{"compound": "RhSi", "space_group": "Pnma, No. 62", "system": "chemical (antisite) disorder, long-range order parameter 0.90, where 1 is ordered and 0 random", "method": "DFT-PBEsol", "remark": "a cell changed shape, which a film might not allow", "typical d_NN(Rh–Rh) [Å]": 2.81, "typical d_NN(Rh→Si) [Å]": 2.38, "typical d_NN(Si–Si) [Å]": 2.64}